First-principles data

r2SCAN on r2SCAN+rVV10 geometries run on Ru(0001), with a quarter layer of O in hcp hollows (2×2), surface Ru atom (bonded to H and 9 Ru; 1.2 Å below the adsorbate-free surface's top heavy atom) beside reacted HI (split into I (on Ru) and H (on Ru)), coverage 0.99 per nm² (remark: other products may be lower) finished: Bader charge of Ru (ground state) = 0.06 e, Bader charge of Ru (with the core hole, counting its charge) = -0.24 e